r2SCAN+rVV10 gives La- and Ta-codoped o-Hf<sub>0.5</sub>Zr<sub>0.5</sub>O<sub>2</sub> (Pca2₁), La at 6.25% and Ta at 6.25% of the cation sublattice (biaxially strained (-2%) (001) film, single Hf<sub>14</sub>Zr<sub>14</sub>La<sub>2</sub>Ta<sub>2</sub>O<sub>64</sub> SQS, coherent polarization reversal by exchange of the polar and nonpolar spacer layers) (remark: not checked against measurements) an activation barrier for ferroelectric switching of 47.3 meV per formula unit, a ΔE(reversed − initial), same dopant site occupancy of -4.3 meV per formula unit and a spontaneous polarization P<sub>s</sub> (half the switched charge along c) of 57.6 μC/cm2. r2SCAN+rVV10 gives polar orthorhombic (Pca21) HfO2 with Sc on 9.38% of the cation sites and V on 9.38% of the cation sites (stress-free, one quasi-random Hf26Sc3V3O64 cell, lowest unconstrained path found for polarization reversal in 32 formula units) (remark: not checked against measurements) an activation barrier for ferroelectric switching of 26.7 meV per formula unit. PBEsol gives polar orthorhombic (Pca21) Hf0.5Zr0.5O2 with uncompensated vacancies on 1.56% of the O sites ((111) film at -2% biaxial strain, one quasi-random Hf16Zr16O63 cell, lowest unconstrained path found for polarization reversal in 32 formula units) (remark: not checked against measurements; a path that begins at a vacancy wasn't tried) an activation barrier for ferroelectric switching of 25.9 meV per formula unit. r²SCAN gives polar orthorhombic (Pca21) Hf0.5Zr0.5O2 ((101) film at -3% biaxial strain, one quasi-random Hf16Zr16O64 cell, uniform polarization reversal with oxygen crossing the cation planes, through Pbcm) (remark: not checked against measurements) an activation barrier for ferroelectric switching of 125.1 meV per formula unit and a spontaneous polarization P<sub>s</sub> (half the switched charge along c) of 66.5 μC/cm2. r²SCAN predicts that wurtzite AlN alloyed with Mg and Sn at 25% and 25% of the cation sites, respectively (zero pressure, single Al<sub>24</sub>Mg<sub>12</sub>Sn<sub>12</sub>N<sub>48</sub> SQS realization, uniform (no nucleation or domain walls) switching through the layered hexagonal structure) (remark: not checked against measurements) has an activation barrier for ferroelectric switching of 213.2 meV per formula unit, a ΔE(reversed − initial), same dopant site occupancy of 1.2 meV per formula unit and a spontaneous polarization P<sub>s</sub> (half the switched charge along c) of 121.1 μC/cm2. r²SCAN gives the polar Pca2₁ phase of HfO<sub>2</sub> with 6.25 cat.% Lu and compensating vacancies on 1.56% of O sites ((111) thin film, in-plane biaxial strain -2%, one Hf<sub>30</sub>Lu<sub>2</sub>O<sub>63</sub> quasirandom supercell, homogeneous ferroelectric switching along the Pbcm path in which O²⁻ penetrates the cation planes) (remark: not checked against measurements) an activation barrier for ferroelectric switching of 165.2 meV per formula unit, a ΔE(reversed − initial), same dopant site occupancy of 8.4 meV per formula unit and a spontaneous polarization P<sub>s</sub> (half the switched charge along c) of 67.4 μC/cm2. HSE06 on r2SCAN+rVV10 geometries gives Hf<sub>0.5</sub>Zr<sub>0.5</sub>O<sub>2</sub> in the polar orthorhombic Pca2_1 structure with Se substituted on 6.25% of the anion sites (stress-free, single Hf<sub>16</sub>Zr<sub>16</sub>O<sub>60</sub>Se<sub>4</sub> special quasirandom structure, lowest-barrier path found without constraints for polarization reversal in 32 formula units) (remark: not checked against measurements; the path passes a structure below both polar states) an activation barrier for ferroelectric switching of 4.6 meV per formula unit. LDA predicts that wurtzite GaN alloyed with Ca and Hf at 8.33% and 8.33% of the cation sites, respectively ((0001) film, ε<sub>xx</sub> = ε<sub>yy</sub> = +2%, single SQS cell (Ga<sub>40</sub>Ca<sub>4</sub>Hf<sub>4</sub>N<sub>48</sub>), lowest unconstrained switching pathway found, 48 f.u. switched) (remark: not checked against measurements) has an activation barrier for ferroelectric switching of 82.3 meV per formula unit.